Simulation summary

| Compound | Case | Functional | Result |
|---|---|---|---|
| gaseous PbOF2⁻ | doublet, anion of: difluorooxolead | ωB97X-D3(BJ) | Hirshfeld charge on the Pb atom 0.30 e; Hirshfeld charge on the O atom -0.41 e; Hirshfeld charge on each F atom -0.45 e; Hirshfeld spin population on the Pb atom 0.03; Hirshfeld spin population on the O atom 0.96; Hirshfeld spin population on each F atom 0.01 |
| gaseous PbCl4⁺ | doublet, cation of: lead tetrachloride | ωB97X-D3(BJ) | Hirshfeld charge on the Pb atom 0.73 e; least positive Hirshfeld charge on one Cl atom 0.03 e; most positive Hirshfeld charge on one Cl atom 0.11 e; Hirshfeld spin population on the Pb atom 0.01; lowest Hirshfeld spin population on one Cl atom -0.01; highest Hirshfeld spin population on one Cl atom 0.50 |
| gaseous PbH2⁻ | doublet, anion of: lead dihydride | ωB97X-D3(BJ) | Hirshfeld charge on the Pb atom -0.56 e; Hirshfeld charge on each H atom -0.22 e; Hirshfeld spin population on the Pb atom 0.96; Hirshfeld spin population on each H atom 0.02 |
| gaseous PbF3 | name: lead trifluoride | ωB97X-D3(BJ) | Hirshfeld charge on the Pb atom 0.84 e; Hirshfeld charge on each F atom -0.28 e; Hirshfeld spin population on the Pb atom 0.46; Hirshfeld spin population on each F atom 0.18 |